Compound	Space group	System	observed	Theory	Remark	Result
Ni5CuGa4	P4/mmm	-	-	vdW-DF2	-	density of electronic states g(E) within roughly 0.2 eV on either side of the Fermi level 0.470 states/eV per atom
Rh₅Mn	No. 164	-	-	r2SCAN	-	density of electronic states g(E) within roughly 0.2 eV on either side of the Fermi level 1.122 states/eV per atom; spin polarization near E_F 6.84 %; highest spin magnetic moment among all atomic sites 3.381 μ_B
Ba6InBiSb	P-6	-	-	vdW-DF	-	density of electronic states g(E) within roughly 0.2 eV on either side of the Fermi level 0.904 states/eV per atom
CaLaGeSn	No. 38	-	-	SG4	-	density of electronic states g(E) within roughly 0.2 eV on either side of the Fermi level 0.650 states/eV per atom; average Fermi velocity 3.163 10⁵ m/s
V₂Al	No. 63	-	-	TM	-	density of electronic states g(E) within roughly 0.2 eV on either side of the Fermi level 0.875 states/eV per atom
ScTe₂	No. 71	-	-	PBEsol	-	density of electronic states g(E) within roughly 0.2 eV on either side of the Fermi level 0.354 states/eV per atom
TaWCo4Al2	P4/mmm	-	-	LDA	-	density of electronic states g(E) within roughly 0.2 eV on either side of the Fermi level 0.997 states/eV per atom; spin polarization near E_F -30.73 %; highest spin magnetic moment among all atomic sites 0.714 μ_B
CrS2	I-42d	-	-	LDA	-	density of electronic states g(E) within roughly 0.2 eV on either side of the Fermi level 0.554 states/eV per atom; spin polarization near E_F 52.36 %; highest spin magnetic moment among all atomic sites 1.848 μ_B
Sc₄FeIr	No. 123	-	-	r2SCAN	-	density of electronic states g(E) within roughly 0.2 eV on either side of the Fermi level 0.559 states/eV per atom
MnFe₂Co₃	No. 12	-	-	r2SCAN	-	density of electronic states g(E) within roughly 0.2 eV on either side of the Fermi level 0.427 states/eV per atom; spin polarization near E_F -35.99 %; highest spin magnetic moment among all atomic sites 3.318 μ_B
HfV₅	No. 65	-	-	LDA	-	density of electronic states g(E) within roughly 0.2 eV on either side of the Fermi level 1.701 states/eV per atom
ordered ZrTa₀.₅Nb₀.₅Ge	No. 71	biaxial ε_∥ = -2.4%, (001) plane	-	r2SCAN	doubtful: the average over energy may be far from the value at the Fermi level itself, and can even change the other way	density of electronic states g(E) within roughly 0.2 eV on either side of the Fermi level 0.424 states/eV per atom
hcp Ni	No. 194	-	Ni (Fm-3m): shear modulus = 80 GPa; Ni (fcc, Fm-3m): Young's modulus = 200 GPa	PBEsol	-	density of electronic states g(E) within roughly 0.2 eV on either side of the Fermi level 2.007 states/eV per atom; spin polarization near E_F -83.11 %; Voigt–Reuss–Hill shear modulus 88.83 GPa; E_VRH 235.7 GPa; C11 371.5 GPa; C12 166.6 GPa
TiSi	Cmmm	+0.5% uniaxial strain along [001]	-	PBEsol	-	density of electronic states g(E) within roughly 0.2 eV on either side of the Fermi level 0.536 states/eV per atom; average Fermi velocity 4.365 10⁵ m/s; strain energy 0.197 meV atom⁻¹; uniaxial tensile stress (negative in compression) 0.908 GPa
Ta2W4Mo	R-3m	-1.2% uniaxial strain along [0001]	-	PBEsol	-	density of electronic states g(E) within roughly 0.2 eV on either side of the Fermi level 0.401 states/eV per atom; strain energy 2.295 meV atom⁻¹; uniaxial tensile stress (negative in compression) -3.790 GPa
Mo6SnGe	P4/mmm	-	-	HSE06	-	density of electronic states g(E) within roughly 0.2 eV on either side of the Fermi level 0.674 states/eV per atom
CuSn3	Pm-3m	-	-	WC	doubtful	density of electronic states g(E) within roughly 0.2 eV on either side of the Fermi level 0.344 states/eV per atom; average Fermi velocity 9.402 10⁵ m/s
MgCeRu₂P₂	No. 164	-	-	LDA	-	density of electronic states g(E) within roughly 0.2 eV on either side of the Fermi level 0.879 states/eV per atom
TiRh	No. 123	+3% axial strain along [001] at fixed cross-section	-	r2SCAN	doubtful: the average over energy may be far from the value at the Fermi level itself, and can even change the other way	density of electronic states g(E) within roughly 0.2 eV on either side of the Fermi level 1.158 states/eV per atom
1T-NbTe₂	-	-2.4% uniaxial deformation along [112̄0]	-	rVV10	-	density of electronic states g(E) within roughly 0.2 eV on either side of the Fermi level 0.708 states/eV per atom; average Fermi velocity 4.192 10⁵ m/s; strain energy 4.117 meV atom⁻¹; uniaxial tensile stress (negative in compression) -1.999 GPa
Co₆CAs₂	No. 162	under 10 GPa pressure	-	HSE03	-	density of electronic states g(E) within roughly 0.2 eV on either side of the Fermi level 0.409 states/eV per atom; spin polarization near E_F -25.87 %; highest spin magnetic moment among all atomic sites 1.683 μ_B
Fe₇Al	No. 225	with the lattice vectors of Ni₇Al	-	OFR2	-	density of electronic states g(E) within roughly 0.2 eV on either side of the Fermi level 1.149 states/eV per atom; spin polarization near E_F 0.47 %; highest spin magnetic moment among all atomic sites 2.179 μ_B
ordered Ti₂PtSi₁.₅Ge₀.₅	No. 38	-	-	N12	-	density of electronic states g(E) within roughly 0.2 eV on either side of the Fermi level 0.627 states/eV per atom
Ba₂RuPbS₆	No. 123	-	-	r²SCAN+SOC	-	density of electronic states g(E) within roughly 0.2 eV on either side of the Fermi level 0.372 states/eV per atom; highest spin magnetic moment among all atomic sites 1.999 μ_B; maximum absolute m_orb over all atomic sites 0.067 μ_B
SrMg₂Ag₂	No. 139	-	-	PBEsol	-	density of electronic states g(E) within roughly 0.2 eV on either side of the Fermi level 0.544 states/eV per atom
Ba₂Ag₄InSn₃	No. 115	-	-	r2SCAN	-	density of electronic states g(E) within roughly 0.2 eV on either side of the Fermi level 0.450 states/eV per atom; Voigt–Reuss–Hill shear modulus 20.65 GPa; E_VRH 54.87 GPa; C11 89.62 GPa; C12 21.02 GPa; C13 45.26 GPa
RuNiAu₅Al	No. 25	-	-	LAK	-	density of electronic states g(E) within roughly 0.2 eV on either side of the Fermi level 0.790 states/eV per atom
YAg₂Ga₂	No. 139	under 2.5 GPa pressure	-	HSE06	-	density of electronic states g(E) within roughly 0.2 eV on either side of the Fermi level 0.383 states/eV per atom
ZrAgGe₂	No. 129	-	-	r2SCAN	doubtful	density of electronic states g(E) within roughly 0.2 eV on either side of the Fermi level 0.435 states/eV per atom
Ti4Mn3Rh	P4/mmm	-	-	LDA	-	density of electronic states g(E) within roughly 0.2 eV on either side of the Fermi level 0.850 states/eV per atom
ordered Sn₃Al₀.₅Ga₀.₅N	No. 38	-	-	r2SCAN	doubtful	density of electronic states g(E) within roughly 0.2 eV on either side of the Fermi level 0.359 states/eV per atom
L12 UAl₃	-	+2.25% uniaxial deformation along [001]	-	HSEsol	not the ground state	density of electronic states g(E) within roughly 0.2 eV on either side of the Fermi level 0.373 states/eV per atom; spin polarization near E_F 28.17 %; highest spin magnetic moment among all atomic sites 2.142 μ_B; strain energy 7.623 meV atom⁻¹; uniaxial tensile stress (negative in compression) 3.705 GPa